DFT results

| Formula | Space group | System | Theory | Average outward breathing displacement of the defect's nearest neighbours [Å] | Maximum host-atom displacement Δr_max [Å] |
|---|---|---|---|---|---|
| WNbSi4 | Cmmm | neutral Nb-on-W antisite defect, 36-atom cell | PBEsol | 0.017 | 0.020 |
| ordered Sn0.8Ge0.2Se0.2Te0.8 | Cm | neutral Se-on-Sn antisite defect (site 3 of 4), 30-atom cell | PBEsol | 0.010 | 0.148 |
| ordered Hf0.5Zr0.5SiO4 | I-4m2 | neutral O-site vacancy (site 1 of 2), 36-atom cell | PBE | -0.209 | 0.216 |
| ordered AlP0.75As0.25 | R3m | neutral P-site vacancy (site 1 of 3), 32-atom cell | PBE | -0.146 | 0.473 |